Computed values

compound & case & functional & remark & ground-state P partial charge from intrinsic atomic orbitals [e] \\
\hline
SiO₂ on the {0001} faces of 4H-SiC & added P atom (bonded to 3 C at 1.89 to 1.91 Å; 0.6 Å into the 4H-SiC from the interface at the Si face (0001) of 4H-SiC) at a Si dangling bond (backed by three C) with P in place of the Si (charge 0; 0.6 Å into the 4H-SiC from the interface at the Si face (0001) of 4H-SiC) in a stack & HSE06 hybrid DFT & one small model of the interface & 0.55 \\